Calculations on the (10-10) surface of Tl2ZrF6 (P-3m1) (21.0 Å film) with HSE06 yield a surface energy of 0.1 J/m2.

With mBEEF, we obtain for the (1 1 1) Ba2IrO6 surface (Fm-3m, no. 225) (14.0 Å film) (remark: doubtful: it includes the strain energy of another functional's geometry) a surface energy of 0.3 J/m2.

With PBEsol, we obtain for the (1 0 0) BaGaPt surface (P4/nmm, no. 129) (4.6 Å film) a surface energy of 0.6 J/m2.

With LDA, we obtain for the (1 0 0) BeSiTe4Tl2 surface (I-42m, no. 121) (4.2 Å film) (remark: doubtful: it includes the strain energy of another functional's geometry) a surface energy of 0.4 J/m2.

Calculations on the (1 1 0) CoIrSc2 surface (Fm-3m, no. 225) (8.9 Å film) with BEEF-vdW (remark: doubtful: it includes the strain energy of another functional's geometry) yield a surface energy of 1.9 J/m2.

With r2SCAN, we obtain for the (11-20) AsAuEu surface (P63/mmc, no. 194) (6.6 Å film) a surface energy of 0.9 J/m2.

Calculations on the (10-10) surface of NiAl6 (R-3) (10.5 Å film) with HSE06 (remark: doubtful: it includes the strain energy of another functional's geometry) yield a surface energy of 1.0 J/m2.

Calculations on the (1 0 0) Ba2OP2Sr2 surface (I4/mmm, no. 139) (4.8 Å film) with r²SCAN+D4 yield a surface energy of 0.6 J/m2.

Calculations on the (0 0 1) MnO4Ti surface (P2/c, no. 13) (7.3 Å film) with r²SCAN+rVV10 (remark: not the ground state) yield a surface energy of 1.8 J/m2.

Calculations on the (1 1 0) AgBiSr surface (F-43m, no. 216) (12.5 Å film) with PBEsol yield a surface energy of 0.6 J/m2.

Calculations on the (0 1 0) Ca2Cu2Ga surface (C2/c, no. 15) (8.3 Å film) with HSE06 (remark: doubtful: it includes the strain energy of another functional's geometry) yield a surface energy of 0.9 J/m2.

With PBEsol, we obtain for the (1 1 0) CuH2K surface (C2/m, no. 12) (16.6 Å film) a surface energy of 0.5 J/m2.

With PBEsol, we obtain for the (0 0 1) Au2I4RbTl surface (I222, no. 23) (4.3 Å film) a surface energy of 0.1 J/m2.

With HSE06, we obtain for the (1 1 0) As2BaCaZn surface (Cmc21, no. 36) (12.5 Å film) (remark: doubtful: it includes the strain energy of another functional's geometry) a surface energy of 0.9 J/m2.

With PBEsol, we obtain for the (10-10) B6V2W surface (P6/mmm, no. 191) (13.6 Å film) a surface energy of 2.9 J/m2.

With MACE-MPA-0 (machine-learned potential), we obtain for the (100) surface of Ti3TaW4 (Cmm2) (4.7 Å film) a surface energy of 2.8 J/m2.

Calculations on the (1 0 0) Hf2Rh3Zr3 surface (Immm, no. 71) (8.5 Å film) with HSEsol (remark: doubtful: it includes the strain energy of another functional's geometry) yield a surface energy of 2.2 J/m2.

With vdW-DF2, we obtain for the (11-20) surface of ZnBi2O6 (P-31m) (8.2 Å film) (remark: doubtful: it includes the strain energy of another functional's geometry) a surface energy of 0.8 J/m2.

With PBEsol, we obtain for the (11-20) NiRhRu4 surface (P3m1, no. 156) (4.0 Å film) a surface energy of 3.3 J/m2.

With HSEsol, we obtain for the (11-20) AuCoIn surface (P3m1, no. 156) (6.7 Å film) (remark: doubtful: it includes the strain energy of another functional's geometry) a surface energy of 0.9 J/m2.

With HSE06, we obtain for the (1 0 1) Cu4YZn2 surface (I4/mmm, no. 139) (3.9 Å film) (remark: doubtful: it includes the strain energy of another functional's geometry) a surface energy of 1.4 J/m2.

With HSE06, we obtain for the (1 0 0) BeCd2SeTe2 surface (I-4m2, no. 119) (4.2 Å film) a surface energy of 0.2 J/m2.

Calculations on the (1 1 0) Ag5Pt surface (P4/mmm, no. 123) (8.0 Å film) with rev-vdW-DF2 (remark: doubtful: it includes the strain energy of another functional's geometry) yield a surface energy of 1.3 J/m2.

With TM, we obtain for the (10-11) surface of Co2PdNi2 (R-3m) (4.4 Å film) (remark: doubtful: it includes the strain energy of another functional's geometry) a surface energy of 2.7 J/m2.